| formula | case | theory | remark | Arrhenius activation energy of the reaction from the adsorbed state (250 °C) [eV] | log10 of the rate constant of the reaction from the adsorbed state in s⁻¹ (250 °C) | log10 of the reverse rate constant in s⁻¹ (250 °C) | log10 of the reaction probability per collision (250 °C) |
|---|---|---|---|---|---|---|---|
| OH-terminated amorphous SiO₂ (4.1 OH nm⁻²) | reaction [CHO2]* + HfCp(NMe2)3 → NMe2* + [CHO2]Hf(C5H5)(NMe2)2 (HfCp(NMe2)3 = (cyclopentadienyl)tris(dimethylamido)hafnium) at a full inhibitor layer of HCOOH (bound by HCOOH + OH* → CHO2* + H2O; 4.1 per nm²), at a gas pressure of 10 Pa, in a 1.45 nm² simulation cell | transition-state theory on optB88-vdW//r2SCAN+rVV10 | not checked against measurements; one patch of a glass that a learned potential made; the slab has a lower form; with estimated vibrations | 1.52 | -5.3 | 2.6 | -16.9 |
| a-Si₃N₄ with an areal density of 4.3 per nm² for NH₂ and 4.3 per nm² for NH | reaction [C5H7O2]* + Ru(tmm)(CO)3 → [C5H7O2]Ru(tmm)(CO)2* + CO (Ru(tmm)(CO)3 = tricarbonyl(trimethylenemethane)ruthenium) at a full inhibitor layer of acetylacetone (enol) (bound by Hacac + NH2* → C5H7O2* + NH3; 3.4 per nm²), at a gas pressure of 10 Pa, in a 1.16 nm² simulation cell | transition-state theory on ωB97M-V//r2SCAN+rVV10 | not checked against measurements; from a constrained structure, not a true saddle; its edge-sharing tetrahedra may be unusually reactive; one patch of a glass that a learned potential made; the slab has a lower form; with estimated vibrations | 1.96 | -5.4 | 3.3 | -19.0 |